First-principles data

DFT-HSE06 run on an O vacancy near the interface of amorphous Al2O3 on ZnO(11-20), 3.9 Å into the ZnO from interface 2, at a site bonded to 4 Zn (remark: one site in one model) finished: integrated spin density in charge state +1 = 1 μB, minimum zinc–zinc separation across the vacancy in the +1 charge state = 3.27 Å, max. Hirshfeld spin per atom (Zn, q = +1) = 0.18 μB
rev-vdW-DF2 run on the reaction NiO(iPr-dad)* → NiO* + iPr-dad* on Ni(111), iPr-dad: 1,4-diisopropyl-1,4-diazabutadiene finished: TS Ni···N distance (bond cleavage) = 2.99 Å, magnitude of the imaginary frequency at the transition state in the rigid-slab approximation = 36 1/cm, q_ads(TS), net Bader charge = -1.19 e, change in forward activation energy on including zero-point energy = -0.06 eV
r2SCAN+rVV10 run on ZnEt2 adsorbed on AlN(0001), with three F for every four top Al atoms, coverage 1.00 per nm², intact (remark: the slab has an unscreened polarization field; at best metastable, as a reacted form is lower in r2SCAN+rVV10; a bond of the surface opens) finished: shortest bond from adsorbate Zn to surface Al = 2.65 Å, shortest bond from adsorbate C to surface Al = 2.19 Å, shortest bond from adsorbate Zn to surface F = 2.08 Å, largest change in Zn–C bond distance upon adsorption = 0.052 Å, largest Δr(C–C) upon adsorption = 0.032 Å, largest change in C–H bond distance upon adsorption = 0.013 Å
r2SCAN+rVV10 run on partially Cl-substituted Ge(110):H (one H per top Ge atom, 8.8 H nm⁻² exchanged for Cl), removal of one surface atom as GeCl(g), lateral cell area of 1.36 nm² (remark: not checked against measurements; an upper bound) finished: ΔE_rem (minimum over sites found, any ligands supplied by the surface) = 3.73 eV